- Bi4MgTe7 (space group P-3m1): HSEsol theoretical least direct gap 0.86 eV, density 7.47 g/cm³, energy above competing phases 5 meV/atom